Simulation summary

| compound | symmetry | case | method | remark | result |
|---|---|---|---|---|---|
| CoGa2Sc | Cmcm, No. 63 | (010) face, outermost layer Sc, subsurface 2 Ga | r2SCAN | - | surface energy γ 1.29 J/m2 |
| InGaZnO4 | P2/m | vacancy of Ga next to a vacancy of O, an ordered alloy | HSE06 | the host may rearrange around v_Ga–v_O(+2); a lower state of v_Ga–v_O(+2) may be missing; the host may rearrange around v_Ga(0); v_Ga can rearrange into a lower defect | binding energy (V(Ga)^{×} + V(O)^{••} -> (V(Ga)–V(O))^{••}, isolated defects minus complex) 1.34 eV |
| zircon-type HfO4Si | - | Si antisite on the Hf site neighboring a Hf monovacancy | PBE0 | the host may rearrange around Si_Hf–v_Hf(+3); the host may rearrange around v_Hf(+2) | binding energy (Si(Hf)^{•} + V(Hf)^{••} -> (Si(Hf)–V(Hf))^{•••}, isolated defects minus complex) 1.72 eV |
| alpha-SnO | P4/nmm | F on O's site next to Ga on Sn's site | HSE06 | - | binding energy (p-type limit, E_F = E_v, isolated defects minus complex) 0.48 eV; binding energy (E_F = E_v + E_g/2, isolated defects minus complex) 0.45 eV; binding energy (n-type limit, E_F = E_c, isolated defects minus complex) 0.45 eV; binding energy (neutral defects, isolated defects minus complex) 0.83 eV |